crystal, symmetry, experiment, functional, result
ordered Ga0.5Al0.5P, P-4m2, -, PBEsol on HSE06 bands with spin–orbit coupling, "hole mobility at 300 K (in the basal plane) 135.2 cm²/(V s); hole mobility at 300 K (along c) 129.2 cm²/(V s); hole mobility at 300 K (in the strained plane, on average) 132.2 cm²/(V s); hole mobility at 300 K (normal to the strained plane) 135.2 cm²/(V s)"
AlBNP, P3m1, -, PBEsol on HSE06 bands with spin–orbit coupling, "hole mobility at 300 K (in the basal plane) 254.1 cm²/(V s); hole mobility at 300 K (along c) 46.95 cm²/(V s); hole mobility at 300 K (along the stress) 254.1 cm²/(V s); hole mobility at 300 K (across the stress, on average) 150.5 cm²/(V s)"
SiC, P3m1, "SiC (4H, P63mc): hole mobility 120 cm²/(V s) (in the basal plane, 298 K), hole mobility 120 cm²/(V s) (along c, 298 K), hole mobility 0.012 m²/(V s) (300 K, undoped)", PBEsol on HSE06 bands with spin–orbit coupling, "hole mobility at 300 K (in the basal plane) 173.6 cm²/(V s); hole mobility at 300 K (along c) 2.473 cm²/(V s); hole mobility at 300 K (in the strained plane, on average) 173.6 cm²/(V s); hole mobility at 300 K (normal to the strained plane) 2.473 cm²/(V s)"
ordered ZnSe0.5Te0.5, P-4m2, -, PBEsol on HSE06 bands with spin–orbit coupling, "hole mobility at 300 K (in the basal plane) 183.0 cm²/(V s); hole mobility at 300 K (along c) 108.5 cm²/(V s); hole mobility at 300 K (in the strained plane, on average) 183.0 cm²/(V s); hole mobility at 300 K (normal to the strained plane) 108.5 cm²/(V s)"